{"formula": "AgICl4", "sg": "I4/mcm", "xc": "r2SCAN+D4", "field gradient Vzz at I [10²¹ V/m²]": -179.88, "asymmetry η of the gradient at I": 0.03, "frequency of ¹²⁷I's highest NQR line [MHz]": 897.6}